HSE06 run on C dangling bond with three Si back-bonds and added OH near the SiO₂ interface on the polar faces of 4H-SiC, 0.9 Å into the 4H-SiC from interface 2, the C face, (000-1), of 4H-SiC against SiO2 (remark: one site in one model; the site was built around H, so may be tight; a lower structure may be missing; its depth differs with its charge; not checked against measurements) finished: passivation reaction energy (negative if exothermic) exchanging atoms with O2 molecules and H2 molecules (Fermi level at mid-gap of 4H-SiC) = -2.28 eV, H₂O-based passivation reaction energy with 1/2 H₂ by-product (negative if exothermic), Fermi energy at mid-gap of 4H-SiC = 0.34 eV
r²SCAN run on Si dangling bond (backed by three Si) with added OH near the interface of SiO2 on Si0.75Ge0.25(001) strained to Si, 0.8 Å into the Si0.75Ge0.25 from interface 2 (remark: one site in one model; the site was built around H, so may be tight; a lower structure may be missing; its depth differs with its charge; not checked against measurements) finished: passivation ΔE referenced to molecular O₂ and H₂, midgap Fermi level of Si₀.₇₅Ge₀.₂₅, negative if exothermic = -4.09 eV, defect passivation reaction energy from H₂O evolving 1/2 H₂, exothermic negative, EF at midgap of Si₀.₇₅Ge₀.₂₅ = -1.61 eV